DFT results

compound & symmetry & functional & magnetic moment [Bohr magnetons per atom] \\
\hline
monoclinic GaCl3 (gallium(III) chloride) & C2/m, monoclinic & r²SCAN+D4 & 0.00 \\
tetragonal RbAgF3 & I4/mcm, tetragonal & r2SCAN & 0.00 \\
Rb2LaNb2O7Cl & P4/mmm & r²SCAN+rVV10 & 0.00 \\
rhombohedral CaCN2 (calcium cyanamide) & R-3m, rhombohedral & r2SCAN & 0.00 \\